Computed values

| Formula | Case | Functional | Remark | Binding energy (positive if bound) relative to interstitial H 5.3 Å into the amorphous HfO2 (Fermi level at the VBM of monolayer WSe2) [eV] | Binding energy (positive if bound) relative to interstitial H 5.3 Å into the amorphous HfO2 (Fermi level at mid-gap of monolayer WSe2) [eV] | Binding energy (positive if bound) relative to interstitial H 5.3 Å into the amorphous HfO2 (Fermi level at the CBM of monolayer WSe2) [eV] |
|---|---|---|---|---|---|---|
| O dangling bond (back-bonded to two Hf atoms) with added H near the amorphous HfO2/monolayer WSe2 interface | 1.0 angstroms inside the HfO2 (amorphous) from interface 2 | HSE06+D3(BJ) | one site in one model; a lower structure may be missing; not checked against measurements | 1.02 | 1.02 | 0.59 |